Calculated properties

low-density amorphous structure of InGaZnO4 at 5.53 grams per cubic centimetre, In atom (neighbours O at 1.97, 2.01, 2.07 and 2.20 Å; nearest metal Ga at 2.75 Å; 3.32 Å from the defect) at an O vacancy (charge +2; the missing O was bonded to 2 In and 1 Zn; nearest metals Zn at 2.8 Å, In at 2.9 Å, Zn at 3.2 Å, In at 3.3 Å and Ga at 3.6 Å) by r2SCAN meta-GGA (remark: such values missed their lab check, which had only other elements; a learned potential made the glass) -> ¹¹⁵In NMR quadrupolar coupling parameter C_Q 403 MHz, quadrupolar asymmetry parameter ηQ 0.16